{"compound": "rhombohedral Sc2SbS", "space_group": "R3m", "method": "rSCAN", "density of states N(E) averaged over approximately EF ± 0.2 eV [states/eV per atom]": 0.642, "mean Fermi velocity ⟨vF⟩ [10⁵ m/s]": 2.895}